r2SCAN-D4//ωB97X-D3(BJ) gives the gas-phase ion-pair formation e⁻ + Co(CO)2(NO)(py) → Co(CO)2(py)⁺ + NO⁻ + e⁻ (py: pyridine) (remark: not checked against measurements) a thermodynamic threshold energy at 0 K of 8.34 eV.
r2SCAN-D4//ωB97X-D3(BJ) gives the reaction YCl2(NiPr2)(g) + e⁻ → YCl(NiPr2)⁻(g, rearranged) + Cl(g) (remark: not checked against measurements) a thermodynamic threshold energy at 0 K of 4.70 eV.
r2SCAN-D4//ωB97X-D3(BJ) predicts that dissociative electron attachment to HfCl3N(SiMe3)2 in the gas phase yielding neutral HfCl3 and the N(SiMe3)2⁻ anion (hmds: bis(trimethylsilyl)amido) (remark: not checked against measurements) has a thermodynamic threshold energy at 0 K of 2.34 eV.
CCSD(T)//ωB97X-D3(BJ) gives the gas-phase dissociative ionization e⁻ + SiMe2(NMe2) → SiMe2 + NMe2⁺ (rearranged) + 2 e⁻ (remark: not checked against measurements) a thermodynamic threshold energy at 0 K of 8.65 eV.
PBE0-D3(BJ)//ωB97X-D3(BJ) predicts that the gas-phase ion-pair formation e⁻ + Co(CO)2(NO)(PMe3) → Co(CO)2(PMe3)⁺ + NO⁻ + e⁻ (remark: not checked against measurements) has a thermodynamic threshold energy at 0 K of 7.82 eV.
ωB97M-V//ωB97X-D3(BJ) predicts that the gas-phase ion-pair formation e⁻ + P(iPr)3 → P(iPr)2⁻ + iPr⁺ + e⁻ (remark: not checked against measurements) has a thermodynamic threshold energy at 0 K of 9.12 eV.
CCSD(T)//ωB97X-D3(BJ) predicts that the gas-phase dissociative ionization e⁻ + SiF3(NEt2) → SiF2(NEt2) + F⁺ + 2 e⁻ (remark: not checked against measurements) has a thermodynamic threshold energy at 0 K of 24.38 eV.
B2GP-PLYP-D3(BJ)//ωB97X-D3(BJ) predicts that the gas-phase ion-pair formation e⁻ + Fe(CO)4(NMe3) → Fe(CO)3(NMe3)⁻ + CO⁺ + e⁻ (remark: not checked against measurements; the double hybrid and the other functionals disagree) has a thermodynamic threshold energy at 0 K of 16.74 eV.
B2GP-PLYP-D3(BJ)//ωB97X-D3(BJ) predicts that the gas-phase ion-pair formation e⁻ + SnH2(NMe2) → SnH2⁻ + NMe2⁺ (rearranged) + e⁻ (remark: not checked against measurements) has a thermodynamic threshold energy at 0 K of 6.25 eV.
ωB97M-V//ωB97X-D3(BJ) gives the gas-phase dissociative electron attachment e⁻ + SiCl3(hfac) → SiCl3 + hfac⁻ (hfac: hexafluoroacetylacetonato) (remark: not checked against measurements) a thermodynamic threshold energy at 0 K of 0.29 eV.
ωB97M-V//ωB97X-D3(BJ) gives hfac⁻ formation by DEA to gaseous TaCl4(1,1,1,5,5,5-hexafluoropentane-2,4-dionato), with TaCl4 as the neutral co-fragment (hfac: hexafluoroacetylacetonato) (remark: not checked against measurements) a thermodynamic threshold energy at 0 K of 0.12 eV.
PBE0-D3(BJ)//ωB97X-D3(BJ) gives the gas-phase dissociative electron attachment e⁻ + Se(OH)(OtBu) → Se(OH)⁻ + OtBu (remark: not checked against measurements) a thermodynamic threshold energy at 0 K of 0.72 eV.